r²SCAN gives Co₄Si₃ [P2₁, monoclinic] a density of 7.01 g/cm³, an energy above competing phases of 76 meV/atom, a cohesive energy of 5.04 eV/atom and a states at Fermi level of 0.30 per eV per atom. r²SCAN gives Na2MnSc2O5 [P3m1] a density of 3.80 g/cm³ and a cohesive energy of 5.63 eV/atom. r²SCAN predicts that WMn₄B₂ [Cmmm, orthorhombic] has a formation energy of -0.15 eV/atom. r²SCAN predicts that Mn3Al5 [I4/mmm] has a largest atomic moment of 3.16 μB, a magnetisation of 0.29 T, a size of the spin polarisation at Fermi level of 24 % and a lead of parallel spins over the best other order of -41 meV per magnetic atom.